DFT results

Within DFT (PBEsol), one adsorbed Au atom on a (111)-oriented Rh substrate compressed by 1.5% along both in-plane directions is found to have a distance to the nearest Rh atom (at its lowest site) of 2.64 Å, a height above the clean surface's outermost atom (at its lowest site) of 2.15 Å, a Bader charge (at its lowest site) of -0.14 e, a magnitude of its Hirshfeld spin moment (at its lowest site) of 0.00 μB and an energy in the hcp hollow less that in the fcc hollow of 0.053 eV.